DFT results

Compound & Symmetry & System & Method & Remark & Result \\
\hline
gallium phosphide & - & P vacancy defect, charge +2, spin 1/2, about C3v symmetry, nucleus: P with 4 Ga at 2.35 to 2.37 Å, 5.77 Å from the atom with the most spin, mean of 6 alike & DD-PBE0 on HSE06 geometries & this charge is never the stable one & net spin on the atom (in its Voronoi cell) 0.004 electrons \\
single Ga interstitial in bond-switching amorphous SiO$_{2}$ of ordinary density & - & cell average, taking the minimum-energy configuration from each cell & PBEsol on r2SCAN geometries & not checked against measurements; the glass is a bond-switching model & transition level above valence band (+1/0) 4.55 eV \\
In$_{3}$Sr & #194 & crystal structure from r2SCAN & r2SCAN meta-GGA & - & product ρλ of resistivity and mean free path (constant mean free path, along a) 17.0 ×10⁻¹⁶ Ω m²; product ρλ of resistivity and mean free path (constant mean free path, along c) 10.0 ×10⁻¹⁶ Ω m²; product ρλ of resistivity and mean free path (constant mean free path, from the conductivity's mean over directions) 13.8 ×10⁻¹⁶ Ω m² \\
Ir(acac)3 adsorbed on Ir(111) precovered with 3.7 NH per nm² & - & 1.61 nm² cell, acac: acetylacetonate & optB88-vdW//rev-vdW-DF2 & the same calculation in rev-vdW-DF2 missed its lab check on clean surfaces; the search may have missed a lower arrangement of the layer & adsorption energy (negative if bound) -1.48 eV \\
SiF$_{2}$I(a) → SiFI(a) + F(a) on the Si-terminated (10-12) face of NbSi$_{2}$ & - & - & rev-vdW-DF2 & this method missed its lab check & activation barrier from the adsorbed reactant 0.57 eV \\
the gas-phase silylation BBr3 + SiH4 → BBr2SiH3 + HBr & - & - & r2SCAN-D4//ωB97X-D3(BJ) & not checked against measurements & reaction enthalpy at 298 K 77.5 kJ/mol \\
amorphous indium gallium zinc oxide with an atomic ratio of In:Ga:Zn = 2:1:2 & - & In atom (with a share of the trapped electrons; neighbours O at 2.16, 2.20, 2.25, 2.27 and 2.28 Å; nearest metal Ga at 2.98 Å; 1.94 Å from the defect) at an O vacancy (charge 0; the missing O was bonded to 2 In and 2 Zn; nearest metals Zn at 1.6 Å, Zn at 1.7 Å, In at 1.9 Å, In at 2.6 Å and Ga at 3.4 Å) & HSE06 ΔSCF on r2SCAN geometries & not checked against measurements; a learned potential made the glass & core-level In 3d binding-energy shift (relative to its element's mean in the defect-free film) -0.20 eV \\
ligand dissociation (Al(N(CH$_{3}$)$_{2}$)3F* → Al(N(CH$_{3}$)$_{2}$)2F* + N(CH$_{3}$)$_{2}$*) on the Al termination of Al$_{3}$Ta(110) & - & - & rev-vdW-DF2 & the barrier may be too low, as DFT didn't follow the whole path & Al-N distance in the transition state (breaking bond) 2.85 Å; magnitude of the transition state's imaginary frequency (rigid slab) 55 cm-1; net Bader charge on the adsorbate in the transition state -1.61 e; zero-point correction to the forward barrier -0.07 eV \\
IGZO & #10 & Hg-on-Ga substitution, cation-ordered structure, lowest-energy configuration for each charge state & r2SCAN meta-GGA & not checked against measurements & lowest principal value of the elastic dipole (positive if it expands the crystal) (charge +1, Fermi level at the valence band top) 12.6 eV; middle principal value of the elastic dipole (positive if it expands the crystal) (charge +1, Fermi level at the valence band top) 13.1 eV; highest principal value of the elastic dipole (positive if it expands the crystal) (charge +1, Fermi level at the valence band top) 13.8 eV \\
PCl$_{3}$ adsorbed on the bare (111) facet of Rh & - & molecular adsorption, coverage 1.01 nm⁻² & vdW-DF2 & the same calculation in r2SCAN+rVV10 missed its lab check; at best metastable, as a reacted form is lower in r2SCAN+rVV10 & adsorption energy (negative if bound) -1.29 eV \\
bare (110)-oriented molybdenum surface & - & surface Mo atom (bonded to 10 Mo, and to 2 C and Co of the adsorbate; 0.1 Å below the adsorbate-free surface's top heavy atom) beside intact adsorbed CoCp(CO)2, at a coverage of 0.89/nm² & RPBE ΔSCF on r2SCAN+rVV10 geometries & its lab check passed, but had no case like this & core-level Mo 3d5/2 binding energy (from the Fermi level, calibrated to one measured line) 227.49 eV; core-level Mo 3d5/2 binding-energy shift (relative to the substrate's own line) -0.40 eV \\
Zn(C$_{2}$H$_{5}$)$_{2}$···CH$_{3}$ pre-reaction complex for gas-phase abstraction leading to Zn(CH$_{3}$CH)(C$_{2}$H$_{5}$) + CH$_{4}$ & - & in the doublet electronic state & PW6B95-D3(BJ)//ωB97X-D3(BJ) & not checked against measurements & enthalpy at 298 K relative to the separated reactants -14.7 kJ/mol \\
gas-phase reaction HCl + Si(OCH3)(OSiH3)3 → CH3OH + SiCl(OSiH3)3 & - & second reactant: a molecular model of a methoxy group; surface modeled: silica & CCSD(T)//ωB97X-D3(BJ) & not checked against measurements & reaction enthalpy at 298 K 22.0 kJ/mol \\
SrPdIn4 & Cmcm & r2SCAN structure, axes a < c < b & GGA-PBEsol & - & ballistic conductance per area (across the (001) plane) 0.429 ×10¹⁵ S/m²; ballistic conductance per area (across the (100) plane) 0.533 ×10¹⁵ S/m²; ballistic conductance per area (across the (010) plane) 0.379 ×10¹⁵ S/m²; ballistic conductance per area (across the (110) plane) 0.527 ×10¹⁵ S/m²; ballistic conductance per area (across the (101) plane) 0.501 ×10¹⁵ S/m²; ballistic conductance per area (across the (011) plane) 0.432 ×10¹⁵ S/m² \\
amorphous indium gallium zinc oxide with an atomic ratio of In:Ga:Zn = 3:1:2 & - & O atom (bonded to 2 In, 1 Ga and 1 Zn; 2.58 Å from the defect) at an O vacancy (charge 0; the missing O was bonded to 2 In, 1 Ga and 1 Zn; nearest metals In at 1.5 Å, In at 1.7 Å, Ga at 2.3 Å, Zn at 2.9 Å and Ga at 3.4 Å) & r2SCAN meta-GGA & such values missed their lab check; a learned potential made the glass; includes a lasting rearrangement of the glass & quadrupole coupling C_Q of ¹⁷O -2.33 MHz; field-gradient asymmetry η 0.41 \\
tetragonal germania & - & N-on-O substitution, defects of charge -1 at 1×10²⁰ cm⁻³, no scattering by free electrons or holes, mean over crystal directions & r2SCAN + T-matrix and Boltzmann transport & this method missed its lab check on dopants that give free carriers; the defect's scattering is probably a little low & lattice thermal conductivity at 300 K (with only the defect's force-constant change) 51.2 W/(m K) \\